Computed values

Calculations on missing O atom with N added, near the boundary of amorphous La₂O₃ on amorphous SiO₂ (0.5 Å deep in a-La₂O₃, measured from interface 1) with TASK (remark: one site in one model; the same calculation in HSE06 missed its lab check) yield a Fermi level above the amorphous La₂O₃ VBM at which charge states +1 and -1 have equal formation energy of 1.39 eV.